{"compound": "V12MoW", "space_group": "P-1", "method": "PET-OMat-S (machine-learned potential)", "bulk elastic modulus [GPa]": 179}
{"compound": "Mg2AgGaS4", "space_group": "I-42m", "method": "r²SCAN", "calculated minimum direct band gap [eV]": 2.717}
{"compound": "TlInTiF6", "space_group": "Cm", "method": "PBEsol", "remark": "doubtful", "electron band mass [m_e]": 4.22}
{"compound": "BaSrFe4Se8", "space_group": "P4/m", "method": "TM", "remark": "not the ground state; doubtful: it includes the strain energy of another functional's geometry", "formation energy referenced to the I4/m phases of BaFe2Se4 and SrFe2Se4 [meV per atom]": -21.91}